Computed values

According to DD-PBE0, F on O's site in amorphous In-Ga-Zn oxide (In:Ga:Zn = 1:3:2) (at an O site originally bonded to Ga at 1.89 Å, Zn at 1.99 Å, Zn at 1.99 Å, Zn at 2.00 Å, Fermi level at the conduction band minimum, against ½F2 and ½O2) (remark: a learned potential made the glass; not checked against measurements; one site in one model) has a defect formation energy, q = +1 of -0.05 eV. At the rev-vdW-DF2 level, the reaction Mo((CH3)3CN)* + O* → Mo(CH3C(CH2)(CH3)N)* + OH* on Mo(321) (remark: this method puts whole depositions too far uphill) shows a reaction energy at infinite separation of the adsorbed species of 0.31 eV.